First-principles data

Calculations on the gas-phase dissociation ZrCl(NMe2)2⁻ → ZrCl(NMe2) + NMe2⁻ with ωB97M-V//ωB97X-D3(BJ) (remark: not checked against measurements; a ground state's spin is unsure) yield a dissociation energy at 0 K of 3.97 eV.
Calculations on the gas-phase dissociation ZnHF⁻ → ZnH⁻ + F with ωB97M-V//ωB97X-D3(BJ) (remark: not checked against measurements) yield a dissociation energy at 0 K of 4.69 eV.
Calculations on the gas-phase unimolecular decomposition of the RuF(CO) cation to Ru(CO) + F⁺ with ωB97M-V//ωB97X-D3(BJ) (remark: not checked against measurements; a ground state's spin is unsure) yield a dissociation energy at 0 K of 13.18 eV.
With ωB97M-V//ωB97X-D3(BJ), we obtain for the gas-phase dissociation CF3CHFCHF2⁺ → CHF2CHCF3 + F⁺ (parent molecule: 1,1,1,2,3,3-hexafluoropropane) (remark: not checked against measurements) a dissociation energy at 0 K of 10.39 eV.
With ωB97M-V//ωB97X-D3(BJ), we obtain for the gas-phase dissociation CF3CH=CF2⁺ → CF2=CH + CF3⁺ (parent molecule: 1,1,3,3,3-pentafluoropropene) (remark: not checked against measurements) a dissociation energy at 0 K of 3.17 eV.
With ωB97M-V//ωB97X-D3(BJ), we obtain for the gas-phase dissociation TaCl5(thf)⁺ → TaCl5 + THF⁺ (thf: tetrahydrofuran) (remark: not checked against measurements) a dissociation energy at 0 K of 0.90 eV.
Calculations on the gas-phase dissociation NbO(NH2)3⁺ → Nb(NH2)3 + O⁺ with ωB97M-V//ωB97X-D3(BJ) (remark: not checked against measurements) yield a dissociation energy at 0 K of 12.82 eV.
Calculations on the gas-phase dissociation FeCpH⁺ (rearranged) → FeCp + H⁺ with ωB97M-V//ωB97X-D3(BJ) (remark: not checked against measurements; a ground state's spin is unsure) yield a dissociation energy at 0 K of 9.09 eV.